Relaxed structures from a DFT study of CH3CCHC(CH3)O adsorbed on Al/Ru-terminated RuAl(110)

They can include metastable forms and reference structures, such as a clean host or a free molecule. Learned potentials proposed many of the starting structures, and made any amorphous part.

A slab (Al32C5H7ORu32), relaxed in rev-vdW-DF2 with the first 32 atoms held:
77
Lattice="10.3674 0 0 -3.4558 9.7744 0 0 0 22.5" pbc="T T F"
Ru 0.864 1.222 6
Al 3.456 1.222 6
Ru 6.048 1.222 6
Al 8.639 1.222 6
Al 0 3.665 6
Ru 2.592 3.665 6
Al 5.184 3.665 6
Ru 7.776 3.665 6
Ru -0.864 6.109 6
Al 1.728 6.109 6
Ru 4.32 6.109 6
Al 6.912 6.109 6
Al -1.728 8.553 6
Ru 0.864 8.553 6
Al 3.456 8.553 6
Ru 6.048 8.553 6
Al 0 0 8.116
Ru 2.592 0 8.116
Al 5.184 0 8.116
Ru 7.776 0 8.116
Ru -0.864 2.444 8.116
Al 1.728 2.444 8.116
Ru 4.32 2.444 8.116
Al 6.912 2.444 8.116
Al -1.728 4.887 8.116
Ru 0.864 4.887 8.116
Al 3.456 4.887 8.116
Ru 6.048 4.887 8.116
Ru -2.592 7.331 8.116
Al 0 7.331 8.116
Ru 2.592 7.331 8.116
Al 5.184 7.331 8.116
Ru 0.875 1.212 10.21
Ru 6.05 1.235 10.208
Al 8.65 1.227 10.203
Al -0.003 3.664 10.205
Ru 2.603 3.656 10.223
Al 5.19 3.682 10.173
Ru 7.778 3.658 10.211
Ru -0.884 6.098 10.184
Al 1.731 6.115 10.226
Ru 4.309 6.113 10.201
Al 6.895 6.092 10.223
Al 3.455 8.542 10.213
Ru 6.046 8.549 10.213
Al -1.73 8.561 10.225
Ru 0.867 8.571 10.248
Al 3.451 1.214 10.286
Al -0.05 7.317 12.247
Al 0.037 0.006 12.342
Al 5.257 0.094 12.294
Al 1.675 2.464 12.264
Ru 9.493 2.453 12.303
Ru 5.979 4.784 12.313
Ru 0.813 4.894 12.29
Al 3.406 4.949 12.292
Al 8.582 4.888 12.345
Al 5.203 7.253 12.331
Ru 7.757 7.317 12.289
Ru 2.613 7.368 12.335
Ru 4.41 9.734 12.262
Al 6.937 2.399 12.351
Ru 2.55 0.015 12.517
Ru 4.335 2.448 12.46
O 1.759 8.901 13.868
C 3.319 1.605 14.042
C 0.475 8.868 14.357
C 3.186 0.282 14.592
H 2.418 3.586 14.572
H 0.533 6.74 14.798
C 2.719 2.629 15.024
C 0.21 7.687 15.26
H 2.404 0.157 15.354
H -0.853 7.609 15.525
H 1.845 2.207 15.554
H 3.491 2.86 15.778
H 0.81 7.823 16.178

A slab (Al32C5H7ORu32), relaxed in rev-vdW-DF2 with the first 32 atoms held:
77
Lattice="10.3674 0 0 -3.4558 9.7744 0 0 0 22.5" pbc="T T F"
Ru 0.864 1.222 6
Al 3.456 1.222 6
Ru 6.048 1.222 6
Al 8.639 1.222 6
Al 0 3.665 6
Ru 2.592 3.665 6
Al 5.184 3.665 6
Ru 7.776 3.665 6
Ru -0.864 6.109 6
Al 1.728 6.109 6
Ru 4.32 6.109 6
Al 6.912 6.109 6
Al -1.728 8.553 6
Ru 0.864 8.553 6
Al 3.456 8.553 6
Ru 6.048 8.553 6
Al 0 0 8.116
Ru 2.592 0 8.116
Al 5.184 0 8.116
Ru 7.776 0 8.116
Ru -0.864 2.444 8.116
Al 1.728 2.444 8.116
Ru 4.32 2.444 8.116
Al 6.912 2.444 8.116
Al -1.728 4.887 8.116
Ru 0.864 4.887 8.116
Al 3.456 4.887 8.116
Ru 6.048 4.887 8.116
Ru -2.592 7.331 8.116
Al 0 7.331 8.116
Ru 2.592 7.331 8.116
Al 5.184 7.331 8.116
Ru 0.866 1.241 10.248
Al 3.454 1.212 10.213
Ru 6.045 1.219 10.213
Al 8.636 1.231 10.225
Ru 2.593 3.679 10.208
Al 5.194 3.671 10.202
Ru 7.785 3.657 10.209
Ru -0.854 6.101 10.223
Al 1.733 6.126 10.173
Ru 4.321 6.103 10.211
Al 6.907 6.108 10.205
Al 3.438 8.537 10.223
Ru 6.027 8.542 10.184
Al -1.726 8.56 10.226
Ru 0.852 8.557 10.201
Al -0.006 3.659 10.286
Al 6.861 9.762 12.247
Ru 2.612 0.038 12.335
Ru 4.408 2.404 12.262
Al 1.798 2.538 12.294
Al 6.947 2.451 12.341
Ru 6.035 4.897 12.302
Al 8.584 4.908 12.264
Ru 2.522 7.229 12.313
Al 5.125 7.333 12.346
Ru 7.723 7.338 12.29
Al -0.051 7.393 12.293
Al 1.746 9.698 12.331
Ru 4.301 9.762 12.289
Al 3.478 4.843 12.351
Ru 9.46 2.462 12.516
Ru 0.876 4.892 12.46
O 1.762 1.574 13.871
C -0.145 4.045 14.039
C 0.486 1.539 14.37
C -0.27 2.721 14.594
H -1.06 6.019 14.568
H -2.907 9.185 14.806
C -0.75 5.066 15.021
C 0.225 0.357 15.271
H 9.314 2.594 15.354
H 9.532 0.275 15.541
H -1.618 4.638 15.555
H 0.023 5.306 15.771
H 0.829 0.492 16.186

A slab (Al32C5H7ORu32), relaxed in rev-vdW-DF2 with the first 32 atoms held:
77
Lattice="10.3674 0 0 -3.4558 9.7744 0 0 0 22.5" pbc="T T F"
Ru 0.864 1.222 6
Al 3.456 1.222 6
Ru 6.048 1.222 6
Al 8.639 1.222 6
Al 0 3.665 6
Ru 2.592 3.665 6
Al 5.184 3.665 6
Ru 7.776 3.665 6
Ru -0.864 6.109 6
Al 1.728 6.109 6
Ru 4.32 6.109 6
Al 6.912 6.109 6
Al -1.728 8.553 6
Ru 0.864 8.553 6
Al 3.456 8.553 6
Ru 6.048 8.553 6
Al 0 0 8.116
Ru 2.592 0 8.116
Al 5.184 0 8.116
Ru 7.776 0 8.116
Ru -0.864 2.444 8.116
Al 1.728 2.444 8.116
Ru 4.32 2.444 8.116
Al 6.912 2.444 8.116
Al -1.728 4.887 8.116
Ru 0.864 4.887 8.116
Al 3.456 4.887 8.116
Ru 6.048 4.887 8.116
Ru -2.592 7.331 8.116
Al 0 7.331 8.116
Ru 2.592 7.331 8.116
Al 5.184 7.331 8.116
Ru 0.863 1.206 10.197
Al 3.463 1.242 10.234
Ru 6.053 1.222 10.213
Al 8.64 1.227 10.218
Al -0.025 3.649 10.195
Al 5.167 3.647 10.224
Ru 7.761 3.669 10.193
Ru -0.836 6.102 10.215
Ru 4.326 6.113 10.222
Al 6.93 6.125 10.209
Al -1.728 8.544 10.207
Al 3.442 8.537 10.197
Ru 0.865 8.558 10.194
Ru 6.045 8.561 10.193
Ru 2.575 3.69 10.269
Al 1.73 6.119 10.272
Al 5.126 0.018 12.285
Al 10.315 0.011 12.344
Al 1.649 2.425 12.273
Al 6.898 2.393 12.328
Ru 9.45 2.444 12.303
Ru 6.152 4.847 12.275
Al -1.701 4.904 12.315
Al 3.636 4.917 12.329
Al 5.262 7.323 12.299
Ru -2.57 7.351 12.311
Al 0.002 7.363 12.29
Ru 4.274 9.733 12.274
Ru -0.906 9.76 12.293
Ru 0.804 4.869 12.44
Ru 2.593 7.401 12.376
Ru 4.247 2.504 12.488
O 3.018 5.84 13.851
C 3.057 2.961 13.974
C 1.792 3.754 14.148
C 1.83 5.227 14.241
H 1.111 3.327 14.9
H 4.451 1.752 15.15
H 1.044 6.976 15.219
C 3.522 2.33 15.268
C 1.158 5.899 15.41
H 0.166 5.466 15.596
H 2.745 1.65 15.664
H 3.697 3.122 16.019
H 1.778 5.77 16.316

A slab (Al32C5H7ORu32), relaxed in rev-vdW-DF2 with the first 32 atoms held:
77
Lattice="10.3674 0 0 -3.4558 9.7744 0 0 0 22.5" pbc="T T F"
Ru 0.864 1.222 6
Al 3.456 1.222 6
Ru 6.048 1.222 6
Al 8.639 1.222 6
Al 0 3.665 6
Ru 2.592 3.665 6
Al 5.184 3.665 6
Ru 7.776 3.665 6
Ru -0.864 6.109 6
Al 1.728 6.109 6
Ru 4.32 6.109 6
Al 6.912 6.109 6
Al -1.728 8.553 6
Ru 0.864 8.553 6
Al 3.456 8.553 6
Ru 6.048 8.553 6
Al 0 0 8.116
Ru 2.592 0 8.116
Al 5.184 0 8.116
Ru 7.776 0 8.116
Ru -0.864 2.444 8.116
Al 1.728 2.444 8.116
Ru 4.32 2.444 8.116
Al 6.912 2.444 8.116
Al -1.728 4.887 8.116
Ru 0.864 4.887 8.116
Al 3.456 4.887 8.116
Ru 6.048 4.887 8.116
Ru -2.592 7.331 8.116
Al 0 7.331 8.116
Ru 2.592 7.331 8.116
Al 5.184 7.331 8.116
Ru 0.882 1.224 10.25
Al 3.477 1.218 10.217
Ru 6.056 1.217 10.195
Al 8.649 1.23 10.22
Al -0.002 3.653 10.226
Ru 2.59 3.66 10.222
Al 5.192 3.673 10.207
Ru 7.784 3.652 10.205
Ru -0.875 6.115 10.202
Al 1.73 6.104 10.217
Ru 4.322 6.112 10.205
Al 6.908 6.107 10.209
Al 3.448 8.545 10.212
Ru 6.037 8.542 10.191
Ru 0.859 8.557 10.199
Al -1.727 8.55 10.26
Al 6.791 9.77 12.24
Ru 7.704 0.016 12.283
Ru 4.426 2.452 12.295
Al 6.974 2.483 12.322
Ru 0.795 4.925 12.284
Al 3.445 4.885 12.329
Ru 6.043 4.916 12.299
Al 8.585 4.922 12.278
Al 0.041 7.305 12.254
Ru 2.595 7.328 12.305
Al 5.153 7.343 12.346
Al 1.694 9.764 12.33
Ru -0.825 2.435 12.431
Al 1.938 2.393 12.35
Ru 7.716 7.428 12.441
Ru -0.856 9.713 12.449
O 0.769 2.716 13.813
C -2.131 8.802 13.896
C 0.215 1.468 14.125
C 1.348 0.443 14.176
H -1.76 6.791 14.729
C -1.774 7.855 15.033
H 1.943 0.691 15.076
H 8.99 2.318 15.322
C 9.714 1.492 15.364
H -0.766 8.085 15.424
H 9.159 0.547 15.453
H -2.51 7.957 15.847
H -0.022 1.621 16.262

A slab (Al32C5H7ORu32), relaxed in rev-vdW-DF2 with the first 32 atoms held:
77
Lattice="10.3674 0 0 -3.4558 9.7744 0 0 0 22.5" pbc="T T F"
Ru 0.864 1.222 6
Al 3.456 1.222 6
Ru 6.048 1.222 6
Al 8.639 1.222 6
Al 0 3.665 6
Ru 2.592 3.665 6
Al 5.184 3.665 6
Ru 7.776 3.665 6
Ru -0.864 6.109 6
Al 1.728 6.109 6
Ru 4.32 6.109 6
Al 6.912 6.109 6
Al -1.728 8.553 6
Ru 0.864 8.553 6
Al 3.456 8.553 6
Ru 6.048 8.553 6
Al 0 0 8.116
Ru 2.592 0 8.116
Al 5.184 0 8.116
Ru 7.776 0 8.116
Ru -0.864 2.444 8.116
Al 1.728 2.444 8.116
Ru 4.32 2.444 8.116
Al 6.912 2.444 8.116
Al -1.728 4.887 8.116
Ru 0.864 4.887 8.116
Al 3.456 4.887 8.116
Ru 6.048 4.887 8.116
Ru -2.592 7.331 8.116
Al 0 7.331 8.116
Ru 2.592 7.331 8.116
Al 5.184 7.331 8.116
Ru 0.845 1.234 10.226
Al 3.453 1.205 10.193
Ru 6.043 1.219 10.214
Al 8.634 1.237 10.236
Ru 2.591 3.67 10.233
Al 5.188 3.675 10.2
Ru 7.773 3.654 10.199
Ru -0.855 6.116 10.22
Al 1.715 6.096 10.217
Ru 4.321 6.123 10.188
Al 6.903 6.117 10.197
Ru 0.87 8.543 10.204
Al -1.732 8.556 10.21
Al 3.457 8.555 10.229
Ru 6.043 8.555 10.21
Al 0.002 3.672 10.292
Al 1.815 2.379 12.232
Al 8.549 4.941 12.186
Ru 7.799 0.009 12.319
Al 0.004 0.057 12.329
Ru 4.397 2.376 12.261
Al 6.925 2.45 12.333
Al 3.468 4.878 12.289
Ru 5.998 4.911 12.285
Al -0.006 7.296 12.324
Ru 2.572 7.261 12.308
Al 5.13 7.349 12.347
Ru 7.709 7.381 12.296
Ru -0.814 9.725 12.293
Al 1.781 9.702 12.355
Ru 9.444 2.533 12.495
Ru 0.781 4.86 12.548
O 1.809 3.248 13.903
C -0.705 4.308 13.928
H -2.082 6.058 14.282
C 0.855 2.523 14.558
C -0.423 3.063 14.619
H 1.954 0.679 14.722
C -1.592 5.209 14.813
H 7.981 4.631 15.319
C 1.35 1.365 15.355
H 9.241 2.674 15.364
H -0.938 5.665 15.576
H 0.521 0.798 15.799
H 2.022 1.731 16.149
